At the r2SCAN+D3(BJ) level, an isolated sheet of niobium(IV) sulfide (NbS2) in R-3m, no. 166 (1L nanosheet) shows an electronic density of states near the Fermi level (within about 0.2 eV) of 0.620 states/eV per atom.
At the r2SCAN level, ScNiGa5 in P4/mmm shows an electronic density of states near the Fermi level (within about 0.4 eV) of 0.329 states/eV per atom.
At the HSE06 level, the Mg5Pd(1 1 0) surface in P4/mmm, no. 123 (film 9.1 angstroms in thickness) shows a theoretical bandgap energy of 0.00 eV.
According to LDA, corundum-type Ti2O3 in R-3c (remark: doubtful: it includes the strain energy of another functional's geometry) has an E_f of -3.29 eV atom⁻¹. Measurements on it find a formation enthalpy of -1521.6 kJ/mol (298 K).
At the r2SCAN level, Cd2Hg4S5Te in P3 shows a volume of 27.3 Å³ per atom.
According to HSE06, the Pd2Te3(10-10) surface in R-3, no. 148 (film 8.1 angstroms in thickness) (remark: doubtful: it includes the strain energy of another functional's geometry) has a surface energy of 0.42 J m⁻².
At the PBEsol+DMFT level, MnFe2Co4Pd2 in P3m1, no. 156 shows a highest long-lived on-site d-electron moment in the paramagnetic (PM) phase of 2.149 Bohr magnetons and a largest instantaneous d-shell moment m_inst of 2.697 Bohr magnetons.
According to HSE06, Rh substituting for Co in ScHfRuCo in F-43m (1 in 8) (remark: doubtful: the cells may be in different spin or electronic states, so their differences needn't come from the stated change) has an electronic density of states near the Fermi level (within about 0.4 eV) of 0.343 states/eV per atom and a total spin moment per cell of 3.522 Bohr magnetons.
According to LDA (VWN), AgIn4 in I4/m, no. 87 has an electronic density of states near the Fermi level (within about 0.2 eV) of 0.464 states/eV per atom.
According to r2SCAN, ordered AgInSe0.75S1.25 in P1, no. 1 has a directionally averaged hole effective mass (harmonic mean) of 0.339 mₑ and a mixing energy relative to AgInS2 and AgInSe2 in the Pna21 structure of 3.090 meV/atom.
At the PBEsol level, a slab model of the (110) surface of Zr5In3 (~8 Å slab cut parallel to {101} of the tetragonal parent structure, with Al occupying the outermost In sites) shows an average nearest-neighbor distance of 2.994 angstrom, a geometric thickness (center to center of the outermost atoms) of 5.248 angstrom and a distance from a substituted site to the nearest host atom in the film of 2.995 angstrom.
According to PBEsol+SOC, rutile vanadium(IV) oxide in P42/mnm, no. 136 has a net magnetization of 0.33 μB/atom.